Calculated properties

Crystal; Symmetry; System; Functional; Remark; Result
SiH2OCH(CH3)2* dissociation to CH3CH(CH3)O* + SiH2* on Si-terminated TiSi2 (C54) (111); -; -; optB88-vdW//rev-vdW-DF2; the same calculation in rev-vdW-DF2 missed its lab check; forward activation barrier from the adsorbed reactant 0.35 eV
β-Ga2O3; C2/m; vacancy of Ga next to interstitial H, charge -1, spin 1/2, on the Ga site with 4 O at a mean 1.84 Å, about Cs symmetry, nucleus: Ga with 4 O at 1.83 to 1.87 Å, 3.24 Å from the atom with the most spin, mean of 2 alike; DD-PBE0 on HSE06 geometries; -; "⁶⁹Ga quadrupolar coupling constant CQ 15.2 MHz; Voronoi spin population of the atom -0.001 electrons"
carbon; Fd-3m, No. 227; Mo_C defect, +1 charge state with 1 unpaired e⁻; r2SCAN + T-matrix; "not checked against measurements; leaves out scattering by the defect's spin or reorientation; rough, as its electronic state depends on the k-points"; resonant frequency of phonon–defect scattering 3.9 THz
amorphous-phase InGaZnO4; -; "O atom (of a hydroxyl; neighbours Ga at 1.90 Å (which has 4 O), In at 2.29 Å (5 O); H at 0.985 Å; 0.98 Å from the defect) at interstitial H (charge +1; as a hydroxyl; nearest metals Ga at 2.4 Å, Zn at 2.5 Å, In at 2.7 Å, Ga at 2.8 Å and In at 3.1 Å)"; r2SCAN; "not checked against measurements; a learned potential made the glass; without the cell's charged background, about 0.2 eV higher per unit of positive charge; with the core hole its sign may differ"; "initial-state O 1s binding energy relative to the average for oxygen in the defect-free film 0.49 eV; change in the atom's initial-state O 1s binding energy on introducing the defect 1.06 eV"
(-111)-oriented monoclinic HfO2 after surface hydroxylation (2.3 × 10¹⁴ terminal and 2.3 × 10¹⁴ bridging OH groups/cm²); -; "surface O atom (bonded to 3 Hf, and to Si of the adsorbate; 1.0 Å below the adsorbate-free surface's top heavy atom) beside intact adsorbed Si(nPr)(OMe)3, coverage = 0.76/nm2"; r2SCAN+rVV10; -; "smallest bonded O–Hf distance 2.24 Å; distance from O to its farthest bonded Hf neighbor 2.52 Å; r(O_surf–Si_ads) 1.73 Å"
amorphous In-Zn-O with In:Zn = 1:3; -; "O atom (bonded to 4 Zn; 3.09 Å from the defect) at an O vacancy (charge 0; the missing O was bonded to 2 In and 1 Zn; nearest metals Zn at 1.6 Å, In at 1.9 Å, In at 2.3 Å, Zn at 2.7 Å and Zn at 3.1 Å)"; r2SCAN; "such values missed their lab check; a learned potential made the glass; it may ionize in a larger cell"; "¹⁷O quadrupole coupling constant (C_Q) 1.60 MHz; quadrupole asymmetry parameter η 0.52"
bimolecular gas-phase abstraction step SiH3 + RhCl(CO)2 → SiH3Cl + Rh(CO)2; -; -; transition-state theory with Eckart tunneling on CCSD(T)//ωB97X-D3(BJ); "not checked against measurements; in ωB97M-V at 300 °C it's limited by collisions, so only an upper bound; overstated, as the saddle lies below the reactants; its basis overbinds saddles with such heavy atoms, so the barrier is probably too low"; "log₁₀[k∞(100 °C)/(cm³ molec⁻¹ s⁻¹)] -9.4; log₁₀[k∞(200 °C)/(cm³ molec⁻¹ s⁻¹)] -9.3; log₁₀[k∞(300 °C)/(cm³ molec⁻¹ s⁻¹)] -9.3; log₁₀[k∞(400 °C)/(cm³ molec⁻¹ s⁻¹)] -9.2"
Ru2Al3; I4/mmm, No. 139; O_i defect; PBEsol; not checked against measurements; "relative formation energy of O (most stable site = 0) under extreme Ru-rich conditions, at which a native defect forms at no energy cost 0.00 eV; relative formation energy of O (most stable site = 0) under extreme Al-rich conditions, at which a native defect forms at no energy cost 1.54 eV; formation energy above that of the most favorable O site, for chemical potentials at the middle of their allowed range 0.45 eV"